First-principles data

| compound | space group | case | functional | remark | calculated electronic band gap [eV] |
|---|---|---|---|---|---|
| BaAgI3 | C2/m | (001) surface, 15.2 Å film | DFT-HSE06 | - | 3.71 |
| Cs<sub>2</sub>TlMnCl<sub>6</sub> | - | film, in (110) orientation,, around 8 Å in thickness, indices relative to the ordered structure's axes | DFT (LDA) | - | 0.00 |
| HfTaVC<sub>2</sub>(11-20) slab | R3m, #160 | d<sub>slab</sub> = 9.3 Å | HSE03 | - | 0.00 |
| CsPbBr<sub>3</sub>(100) slab | Cmcm, #63 | d<sub>slab</sub> = 4.5 Å | DFT-HSE06 | - | 3.78 |
| Ti<sub>3</sub>Ru<sub>2</sub>Pt(101) slab | P4/mmm, #123 | d<sub>slab</sub> = 5.9 Å | DFT-HSE06 | - | 0.00 |
| Fe<sub>3</sub>Ga<sub>2</sub>(11-20) slab | R-3m, #166 | d<sub>slab</sub> = 8.1 Å | DFT-HSE06 | - | 0.00 |
| VMoRu<sub>6</sub> | Amm2, #38 | - | DFT-HSE06 | - | 0.00 |
| InSiTe<sub>3</sub> | P-31m, #162 | two-dimensional crystal, 2L | PBEsol+D3(BJ) | - | 0.70 |
| InGa3AlSb5 | Cm | (010) surface, 6.6 Å film | DFT-HSE06 | - | 0.61 |
| In<sub>3</sub>Al<sub>2</sub>AsSb<sub>4</sub>(100) slab | I-4m2, #119 | d<sub>slab</sub> = 6.7 Å | WC | - | 0.00 |
| Ta<sub>2</sub>ZnBrCl<sub>5</sub> | Cm, #8 | - | r2SCAN+D3(BJ) | - | 0.00 |
| MgAg<sub>2</sub>SiTe<sub>4</sub> | I-42m, #121 | - | DFT-PBEsol | - | 0.55 |
| RbNdS<sub>2</sub>(11-20) slab | R-3m, #166 | d<sub>slab</sub> = 4.1 Å | MGGAC | - | 2.71 |
| Pb3Sn2SeTe4 | I4/mmm | - | HISS | - | 0.42 |
| Fe<sub>2</sub>TlSe<sub>2</sub>(100) slab | I4/mmm, #139 | d<sub>slab</sub> = 3.6 Å | DFT-HSE06 | doubtful | 0.34 |
| TiPt<sub>2</sub>CuAl<sub>2</sub>(110) slab | P2/m, #10 | d<sub>slab</sub> = 7.5 Å | DFT-HSE06 | - | 0.00 |
| LuScO<sub>2</sub>(11-20) slab | R-3m, #166 | d<sub>slab</sub> = 3.5 Å | DFT-PBEsol | - | 0.00 |
| V2Se | P4/nmm | sheet, 2 layers | HISS+SOC | - | 0.00 |
| Sr<sub>3</sub>AgIn | - | film, in (001) orientation,, t<sub>film</sub> ≈ 11 Å, surface ∥ parent {110}_tet, Sn replacing the outermost In | DFT-HSE06 | - | 0.00 |
| SrMg<sub>2</sub>PtSi(100) slab | I4mm, #107 | d<sub>slab</sub> = 8.8 Å | DFT-r2SCAN | - | 0.00 |
| VMo2CrN4 | P3m1 | (11-20) surface, 4.2 Å film | PBEsol+DMFT | - | 0.00 |
| Mg<sub>3</sub>SSe<sub>2</sub>(010) slab | Cc, #9 | d<sub>slab</sub> = 12.4 Å | r2SCAN+rVV10 | - | 3.39 |
| Co<sub>3</sub>Pd | - | film, in (0001) orientation,, ca. 8 Å thick, outermost palladium exchanged for nickel | PBEsol+DMFT | - | 0.00 |
| AgAuTe | C2/m | (001) surface, 22.2 Å film | SCAN+rVV10 | - | 0.00 |
| NiYb | - | film, in (010) orientation,, ca. 10 Å thick, outermost nickel exchanged for platinum | DFT-PBEsol | - | 0.00 |
| Cs<sub>3</sub>CoH<sub>6</sub>(110) slab | Fm-3m, #225 | d<sub>slab</sub> = 12.4 Å | DFT-HSE06 | - | 2.76 |
| Hf<sub>2</sub>TaSe<sub>6</sub> | R-3, #148 | - | HSE12 | - | 0.00 |
| PdZrWSe<sub>6</sub> | Cm, #8 | two-dimensional crystal, 2L | r2SCAN+D3(BJ) | - | 0.00 |
| Zr3GaO | Cmcm | - | DFT-HSE06 | - | 0.00 |
| Zr<sub>3</sub>Se<sub>4</sub> | - | film, in (001) orientation,, ca. 12 Å thick, outermost selenium exchanged for tellurium | HISS | - | 0.00 |
| Nb<sub>2</sub>AgAuIn<sub>2</sub> | Amm2, #38 | - | TM | - | 0.00 |
| LaPdP | P63/mmc | (11-20) surface, 4.2 Å film | DFT-HSE06 | - | 1.18 |